Calculated properties

* InCa₄Ge₃ (space group Pmm2, No. 25): r2SCAN meta-GGA E_f -0.71 eV per atom